First-principles data

* SnSbO₂Br (space group Cmcm): r2SCAN meta-GGA shortest Sb–O bond length 2.14 Å, shortest Sn–O bond length 2.41 Å, shortest Sn–Br bond length 3.27 Å